DFT results

CdCN2 (R-3m), -1.5% biaxial strain in the (11-20) plane / HSE06+BSE / binding energy of the lowest zero-momentum exciton 0.397 eV / index of refraction n at a wavelength of 589 nm accounting for electron-hole attraction 2.136
Zn2SiGeSe6 (R3), uniaxial [0001] strain of -1.5% / DD-r²SCANH / calculated minimum vertical band gap 1.216 eV
zinc-blende CdSe (F-43m) / HSE (remark: without LO-TO splitting) / highest phonon wavenumber at q = 0 (without LO–TO splitting) 162 1/cm; vs experiment: zone-centre TO phonon = 169 cm⁻¹ (zincblende, 300 K)
Li3NbO4 (I4/mmm), +1.5% (110) biaxial strain / r²SCAN / strain energy 2.953 meV atom⁻¹ / average in-plane stress (tensile positive) 3.483 GPa
AlNiP (I4/mmm) / GGA-PBEsol / formation energy from the elements -0.5 eV atom⁻¹
Au4Zr2Se3S3 (Cm) / GGA-PBEsol (remark: without LO-TO splitting) / highest phonon wavenumber at q = 0 (without LO–TO splitting) 409 1/cm
MgHf2Ir3 (P4/mmm) / r²SCAN / ρλ figure of merit for c-axis transport 6.605 10⁻¹⁶ Ω m²
Fr4ZnAs2 (R-3m), lattice parameters set to Fr4ZnP2 values / HSE / frequency of the lowest Γ-point optical mode (negative values denote imaginary frequencies) 22.67 1/cm
Y4AsS3 (I4/mmm), lattice parameters set to Y4SbS3 values / GGA-PBEsol / phonon-limited in-plane resistivity ρab at room temperature 26.27 uOhm cm / phonon contribution to the c-axis resistivity at room temperature 26.34 uOhm cm / λep 0.522 / electron MFP at room temperature 5.208 nm
Rb2As2Cl3F5 (P1) / GGA-PBEsol / static dielectric constant κ 7
Sr2ZrTiO6 (Pm) / GGA-PBEsol / direction-averaged optical dielectric constant 3.454 / directionally averaged long-wavelength refractive index 1.858
PbGe5Si2 (Pmm2) / BEEF-vdW / mean density of states in a window of roughly ±0.4 eV centred on EF 0.054 states/eV per atom
ScAgS2 (C2) / PET-OMAD-S (machine-learned potential) / frequency of the lowest Γ-point optical mode (negative values denote imaginary frequencies) 52.71 1/cm
H2InI5 (P1) / rVV10 / volume 35 Å³/atom
TiMo2 (Fd-3m) / r²SCAN / ρ 7.907 g/cm3 / ⟨dNN⟩ 2.761 angstrom / length of lattice vector a 7.385 angstrom / average distance from Mo to its 6 nearest neighbors 2.611 angstrom
InAlPSb (P2221) / GAM / polycrystalline longitudinal sound velocity 4.607 km/s / speed of sound (shear waves, polycrystal) 2.702 km/s / elastic-constant Debye temperature TD 292.6 K